Calculations on polar orthorhombic (Pca21) Hf0.75Zr0.25O2 with Ca on 3.12% of the cation sites and compensating vacancies on 1.56% of the O sites (stress-free, one quasi-random Hf23Zr8CaO63 cell) with r2SCAN+rVV10 yield a ⟨Z*⟩ of Ca of 2.54 e, a ⟨Z*⟩ of Hf of 5.20 e, a ⟨Z*⟩ of Zr of 5.25 e and a ⟨Z*⟩ of O of -2.61 e.